| crystal | symmetry | case | method | force from third-order IFCs as % of that from second-order IFCs at classical thermal displacements | % of heat-carrying phonon scattering from 4ph processes | percentage contribution of tunneling to thermal conductivity |
|---|---|---|---|---|---|---|
| SrInAs | Pnma, no. 62 | 300 K | r2SCAN+rVV10 | 22 | 10 | 7 |